Simulation summary

Calculations on Ca2RuIrO6 [C2/m] with MS2 (remark: doubtful: it includes the strain energy of another functional's geometry) yield an energy relative to the composition-weighted average of CaIrO$_3$ and CaRuO$_3$ in their Cmcm forms of -16.21 meV per atom.